SnCo2Y5 [I4/mcm, no. 140]
functional: r²SCAN
EFG Vzz (Co): 1.69 ×10²¹ V/m²
EFG asymmetry parameter η at the Co site: 0.57
Co quadrupolar coupling constant CQ (absolute value): 17.2 MHz
position of the highest-frequency peak in the cobalt NQR spectrum: 3.56 MHz
EFG Vzz (Sn): 2.38 ×10²¹ V/m²
EFG asymmetry parameter η at the Sn site: 0.45

WTa2Ba4O12 [R3m, no. 160]
functional: r²SCAN
EFG Vzz (W): 14.7 ×10²¹ V/m²
EFG asymmetry parameter η at the W site: 0.00

ScMnCu4Zn2 [P4/mmm]
functional: r²SCAN
EFG Vzz (Sc): -0.35 ×10²¹ V/m²
EFG asymmetry parameter η at the Sc site: 0.00
Sc quadrupolar coupling constant CQ (absolute value): 1.85 MHz
position of the highest-frequency peak in the scandium NQR spectrum: 0.396 MHz
EFG Vzz (Mn): 1.09 ×10²¹ V/m²
EFG asymmetry parameter η at the Mn site: 0.00

Pt3Y8Te4S [R-3m, no. 166]
functional: r2SCAN+rVV10
EFG Vzz (S): 1.00 ×10²¹ V/m²
EFG asymmetry parameter η at the S site: 0.00
S quadrupolar coupling constant CQ (absolute value): 1.67 MHz
position of the highest-frequency peak in the sulfur NQR spectrum: 0.835 MHz

KCmSe2 [R-3m, no. 166]
functional: r2SCAN+rVV10
EFG Vzz (K): -1.23 ×10²¹ V/m²
EFG asymmetry parameter η at the K site: 0.00
K quadrupolar coupling constant CQ (absolute value): 1.80 MHz
position of the highest-frequency peak in the potassium NQR spectrum: 0.898 MHz
EFG Vzz (Se): -0.06 ×10²¹ V/m²
EFG asymmetry parameter η at the Se site: 0.41

Pd3NiTi2HfAs4 [Pm, no. 6]
functional: r²SCAN
EFG Vzz (Hf): 10.8 ×10²¹ V/m²
EFG asymmetry parameter η at the Hf site: 0.97
Hf quadrupolar coupling constant CQ (absolute value): 878 MHz
position of the highest-frequency peak in the hafnium NQR spectrum: 169 MHz
EFG Vzz (Ni): -1.82 ×10²¹ V/m²
EFG asymmetry parameter η at the Ni site: 0.85

Au6Ge2Sb [C2/m, no. 12]
functional: r²SCAN
EFG Vzz (Ge): -3.28 ×10²¹ V/m²
EFG asymmetry parameter η at the Ge site: 0.51
Ge quadrupolar coupling constant CQ (absolute value): 15.5 MHz
position of the highest-frequency peak in the germanium NQR spectrum: 2.54 MHz
EFG Vzz (Sb): -8.82 ×10²¹ V/m²
EFG asymmetry parameter η at the Sb site: 0.15

CoNa5O4 [Pbca, no. 61]
functional: r2SCAN+U
EFG Vzz (Co): 17.4 ×10²¹ V/m²
EFG asymmetry parameter η at the Co site: 0.27
Co quadrupolar coupling constant CQ (absolute value): 177 MHz
position of the highest-frequency peak in the cobalt NQR spectrum: 37.6 MHz

ZrO5Se [C2/c, no. 15]
functional: r²SCAN
EFG Vzz (Zr): -29.1 ×10²¹ V/m²
EFG asymmetry parameter η at the Zr site: 0.08
Zr quadrupolar coupling constant CQ (absolute value): 124 MHz
position of the highest-frequency peak in the zirconium NQR spectrum: 37.1 MHz
EFG Vzz (Se): 2.21 ×10²¹ V/m²
EFG asymmetry parameter η at the Se site: 0.97

NiZnP2O7 [P-1, no. 2]
functional: r2SCAN+U
EFG Vzz (Zn): 5.09 ×10²¹ V/m²
EFG asymmetry parameter η at the Zn site: 0.73
Zn quadrupolar coupling constant CQ (absolute value): 15.0 MHz
position of the highest-frequency peak in the zinc NQR spectrum: 4.15 MHz
EFG Vzz (Ni): 6.03 ×10²¹ V/m²
EFG asymmetry parameter η at the Ni site: 0.06

HfCrNaS4 [P2/m, no. 10]
functional: r²SCAN
EFG Vzz (Na): -0.57 ×10²¹ V/m²
EFG asymmetry parameter η at the Na site: 0.28
Na quadrupolar coupling constant CQ (absolute value): 1.44 MHz
position of the highest-frequency peak in the sodium NQR spectrum: 0.729 MHz
EFG Vzz (Cr): 1.25 ×10²¹ V/m²
EFG asymmetry parameter η at the Cr site: 0.92

YAgAu2Ga2 [P-3m1]
functional: r²SCAN
EFG Vzz (Y): -1.92 ×10²¹ V/m²
EFG asymmetry parameter η at the Y site: 0.00
EFG Vzz (Ga): 8.70 ×10²¹ V/m²
EFG asymmetry parameter η at the Ga site: 0.00
Ga quadrupolar coupling constant CQ (absolute value): 36.0 MHz
position of the highest-frequency peak in the gallium NQR spectrum: 18.0 MHz

LiAcO(TeO3) [P21/m]
functional: r²SCAN
EFG Vzz (Te): -44.2 ×10²¹ V/m²
EFG asymmetry parameter η at the Te site: 0.10

Ti2ZrScN4 [P2/m, no. 10]
functional: r²SCAN
EFG Vzz (Sc): -0.39 ×10²¹ V/m²
EFG asymmetry parameter η at the Sc site: 0.36
Sc quadrupolar coupling constant CQ (absolute value): 2.06 MHz
position of the highest-frequency peak in the scandium NQR spectrum: 0.435 MHz
EFG Vzz (Zr): 0.80 ×10²¹ V/m²
EFG asymmetry parameter η at the Zr site: 0.68

AlPt2MgLa [I-4m2, no. 119]
functional: r²SCAN
EFG Vzz (La): 9.83 ×10²¹ V/m²
EFG asymmetry parameter η at the La site: 0.00
La quadrupolar coupling constant CQ (absolute value): 49.0 MHz
position of the highest-frequency peak in the lanthanum NQR spectrum: 10.5 MHz
EFG Vzz (Mg): 0.34 ×10²¹ V/m²
EFG asymmetry parameter η at the Mg site: 0.00

Y2AsSe [I4_1/amd, no. 141]
functional: r²SCAN
EFG Vzz (Se): 2.03 ×10²¹ V/m²
EFG asymmetry parameter η at the Se site: 0.00

Au6MnZr [C2/m, no. 12]
functional: r²SCAN
EFG Vzz (Zr): 3.13 ×10²¹ V/m²
EFG asymmetry parameter η at the Zr site: 0.64
Zr quadrupolar coupling constant CQ (absolute value): 13.3 MHz
position of the highest-frequency peak in the zirconium NQR spectrum: 3.74 MHz
EFG Vzz (Mn): 0.42 ×10²¹ V/m²
EFG asymmetry parameter η at the Mn site: 0.86

MnW7 [R-3m, no. 166]
functional: r²SCAN
EFG Vzz (Mn): 1.01 ×10²¹ V/m²
EFG asymmetry parameter η at the Mn site: 0.00
Mn quadrupolar coupling constant CQ (absolute value): 8.03 MHz
position of the highest-frequency peak in the manganese NQR spectrum: 2.41 MHz

perovskite-type NbRbO3 [Amm2, no. 38]
functional: r²SCAN
EFG Vzz (Rb): 0.39 ×10²¹ V/m²
EFG asymmetry parameter η at the Rb site: 0.18
Rb quadrupolar coupling constant CQ (absolute value): 1.24 MHz
position of the highest-frequency peak in the rubidium NQR spectrum: 0.625 MHz
EFG Vzz (Nb): -6.84 ×10²¹ V/m²
EFG asymmetry parameter η at the Nb site: 0.58

Y2ScGaN [P4/mmm]
functional: r²SCAN
EFG Vzz (Y): -15.1 ×10²¹ V/m²
EFG asymmetry parameter η at the Y site: 0.02
EFG Vzz (Sc): -10.1 ×10²¹ V/m²
EFG asymmetry parameter η at the Sc site: 0.00
Sc quadrupolar coupling constant CQ (absolute value): 53.9 MHz
position of the highest-frequency peak in the scandium NQR spectrum: 11.5 MHz

In2CuAgTe2Se2 [C2, no. 5]
functional: r2SCAN+rVV10
EFG Vzz (Ag): -1.59 ×10²¹ V/m²
EFG asymmetry parameter η at the Ag site: 1
EFG Vzz (Cu): -1.27 ×10²¹ V/m²
EFG asymmetry parameter η at the Cu site: 0.35
Cu quadrupolar coupling constant CQ (absolute value): 6.74 MHz
position of the highest-frequency peak in the copper NQR spectrum: 3.44 MHz

Ca4MgZn3 [R-3m]
functional: r²SCAN
EFG Vzz (Mg): -0.29 ×10²¹ V/m²
EFG asymmetry parameter η at the Mg site: 0.00
Mg quadrupolar coupling constant CQ (absolute value): 1.39 MHz
position of the highest-frequency peak in the magnesium NQR spectrum: 0.417 MHz

RuTaZr [Cmcm, no. 63]
functional: r²SCAN
EFG Vzz (Zr): 1.96 ×10²¹ V/m²
EFG asymmetry parameter η at the Zr site: 0.53
Zr quadrupolar coupling constant CQ (absolute value): 8.36 MHz
position of the highest-frequency peak in the zirconium NQR spectrum: 2.39 MHz
EFG Vzz (Ta): -9.68 ×10²¹ V/m²
EFG asymmetry parameter η at the Ta site: 0.61

Ca4Sr8Ba [I4/m, no. 87]
functional: r²SCAN
EFG Vzz (Ba): -1.42 ×10²¹ V/m²
EFG asymmetry parameter η at the Ba site: 0.00
Ba quadrupolar coupling constant CQ (absolute value): 8.10 MHz
position of the highest-frequency peak in the barium NQR spectrum: 4.05 MHz
EFG Vzz (Ca): -0.39 ×10²¹ V/m²
EFG asymmetry parameter η at the Ca site: 0.17